crystal; system; functional; remark; s-orbital spin population in the atom's PAW sphere [electrons]; p-projected spin density integrated over the atomic PAW sphere [electrons]
glassy InGaZnO4; "O atom (neighbours Ga at 1.91 Å (which has 4 O), Zn at 2.10 Å (4 O), In at 2.17 Å (4 O), Zn at 2.19 Å (4 O); 2.59 Å from the defect) at interstitial H (charge 0; as H on metal; nearest metals Zn at 1.8 Å, Zn at 2.7 Å, Ga at 3.0 Å, Ga at 3.3 Å and Ga at 3.3 Å)"; r²SCAN; "a learned potential made the glass; this form is never the stable one in HSE06"; 0.004; 0.057